Simulation summary

Ba2ScNpS6 (barium scandium neptunium sulfide) (P21/c) was studied in r2SCAN+rVV10 shifted to the HSE06 gap, where its static index of refraction (electronic only) equals 2.68, its ion-clamped dielectric constant equals 7.20, its RI at 589 nm equals 3.10, its double refraction at long wavelengths equals 0.062, its optical birefringence at 589 nm equals 0.270 and its absorption threshold for vertical transitions at α = 1 μm⁻¹ equals 1.60 eV.
Within r2SCAN+U shifted to the HSE06 gap, LiY2CrO6 (lithium yttrium chromium oxide) (P21/c) is found to have a static index of refraction (electronic only) of 2.41, an ion-clamped dielectric constant of 5.79, a RI at 589 nm of 2.86, a double refraction at long wavelengths of 0.166, an optical birefringence at 589 nm of 0.312 and an absorption threshold for vertical transitions at α = 1 μm⁻¹ of 2.16 eV.